First-principles data

According to r2SCAN+rVV10, a P substitutional on Se (5-fold site) in Y2CaSe4 (P2/m) (sublattice concentration 1/16) has a net spin magnetization integrated over the cell of 1 μB and a max. atomic spin moment ms of 0.441 μB. At the PBEsol+U level, a C substitutional on O in ceria (CeO2) (Fm-3m) (sublattice concentration 1/32) shows a net spin magnetization integrated over the cell of 1.999 μB and a max. atomic spin moment ms of 0.674 μB. At the DFT-PBEsol level, Pt substituting for Mo in scheelite-type CaMoO4 (I41/a) (1 in 4) shows a net spin magnetization integrated over the cell of 2 μB and a max. atomic spin moment ms of 0.576 μB. At the DFT-PBEsol level, a Bi substitutional on Ti in Ruddlesden–Popper Ti2Sr3O7 (sublattice concentration 1/8) (remark: doubtful) shows a net spin magnetization integrated over the cell of 0.108 μB and a max. atomic spin moment ms of 0.018 μB. According to r2SCAN+D3(BJ), a Pd substitutional on Ge in γ-Mg2GeO4 (sublattice concentration 1/8) has a net spin magnetization integrated over the cell of 4 μB and a max. atomic spin moment ms of 1.683 μB. According to DFT (r2SCAN), a W substitutional on Mo in double perovskite MoCoBa2O6 (sublattice concentration 1/4) has a net spin magnetization integrated over the cell of 12 μB and a max. atomic spin moment ms of 2.722 μB. At the DFT-PBEsol level, a neutral F self-interstitial in SnNa2F6 (P42/mnm) (36-site supercell) shows a net spin magnetization integrated over the cell of 1 μB and a max. atomic spin moment ms of 0.477 μB. According to AM05, Se substituting for C (site 4 of 4) in 8H-SiC (P63mc) (12.5% Se) (remark: doubtful) has a net spin magnetization integrated over the cell of 0.171 μB and a max. atomic spin moment ms of 0.056 μB. At the MS-B86bl level, a Sb substitutional on Al in AlCoMn2 (F-43m) (25% Sb doping) shows a net spin magnetization integrated over the cell of 34 μB and a max. atomic spin moment ms of 3.657 μB. At the DFT (LDA) level, a Pd substitutional on Mg in MgCN2 (R-3m) (sublattice concentration 1/16) shows a net spin magnetization integrated over the cell of 1.998 μB and a max. atomic spin moment ms of 1.040 μB. According to DD-r2SCANH, a neutral vacant F site (site 1 of 2) in CsH4AlO2F4 (C2/c) (24-site supercell) has a net spin magnetization integrated over the cell of 1 μB and a max. atomic spin moment ms of 0.044 μB. According to PBEsol+SOC, a Eu substitutional on Ba (10-fold site) in BaHBr2 (P2/m) (sublattice concentration 1/8) has a net spin magnetization integrated over the cell of 6.963 μB, a max. atomic spin moment ms of 6.672 μB and a largest absolute orbital contribution to an atom's magnetic moment of 0.018 μB. At the TASK level, Pd substituting for Si in orthorhombic MgSiN2 (Pna21) (1 in 8) shows a net spin magnetization integrated over the cell of 1.997 μB and a max. atomic spin moment ms of 0.822 μB. According to DFT (LDA), a neutral Al vacancy (site 2 of 4) in Ga3Al5As8 (Cm) (32-atom cell) (remark: doubtful) has a net spin magnetization integrated over the cell of 0.000 μB and a max. atomic spin moment ms of 0.000 μB. At the DFT (LDA) level, a neutral F interstitial in CsRbTeF6 (P3) (27-atom cell) shows a net spin magnetization integrated over the cell of 1 μB and a max. atomic spin moment ms of 0.231 μB. According to DFT-PBEsol, F substituting for O (site 4 of 12) in BaPdI4O12 (P1) (8.33% F) has a net spin magnetization integrated over the cell of 1 μB. According to TASK, a Bi substitutional on Zn (site 1 of 2) in Zn2CdMgSe4 (P3m1) (sublattice concentration 1/8) has a net spin magnetization integrated over the cell of 1.012 μB and a max. atomic spin moment ms of 0.401 μB. According to DFT (LDA), a neutral In vacancy (site 2 of 2) in Sc5In2GaN8 (Cm) (32-atom cell) (remark: doubtful: the moment doesn't fit the electron count, so bands are partly filled on this k-mesh) has a net spin magnetization integrated over the cell of 1.628 μB and a max. atomic spin moment ms of 0.260 μB. At the DFT (r2SCAN) level, a F substitutional on O (site 1 of 3) in Zn2MnO3 (Cc) (sublattice concentration 1/18) (remark: doubtful) shows a net spin magnetization integrated over the cell of 0.020 μB and a max. atomic spin moment ms of 4.135 μB. At the DFT (r2SCAN) level, Ta substituting for Ca in CaIn2Bi2 (P63/mmc) (1 in 6) (remark: doubtful: the moment doesn't fit the electron count, so bands are partly filled on this k-mesh) shows a net spin magnetization integrated over the cell of 1.665 μB and a max. atomic spin moment ms of 1.043 μB. At the AM05 level, a neutral Al vacancy in RbAlC2O6 (R-3) (40-atom cell) shows a net spin magnetization integrated over the cell of 3.001 μB and a max. atomic spin moment ms of 0.257 μB. According to DFT-PBEsol, a neutral vacant Y site (site 1 of 2) in Sc4Y3N7 (R-3m) (42-site supercell) (remark: doubtful: it relaxed to a cell whose proportions differ from the given one's by over 8%) has a net spin magnetization integrated over the cell of 1.799 μB and a max. atomic spin moment ms of 0.284 μB. At the r2SCAN+rVV10 level, As substituting for O (site 1 of 2) in Pb3O4 (P42/mbc) (1 in 16) shows a net spin magnetization integrated over the cell of 1 μB and a max. atomic spin moment ms of 0.403 μB. At the TASK level, Cd substituting for Ga (site 2 of 3) in AgInGa4Te8 (C2) (25% Cd) (remark: doubtful) shows a net spin magnetization integrated over the cell of 0.490 μB and a max. atomic spin moment ms of 0.079 μB.